Simulation summary

Ti4Os5Al (110) (P4/mmm, #123) by r²SCAN => work function φ 4.79 eV